First-principles data

Formula  Symmetry  Functional  Remark  Energy of mixing ΔE_mix (reference states: RbHg₄As₃ and RbCd₄As₃, both in space group P4/mmm) [meV per atom]
tetragonal As₃Cd₂Hg₂Rb  P4̄m2  PBEsol+D3(BJ)  doubtful: it includes the strain energy of another functional's geometry  51.85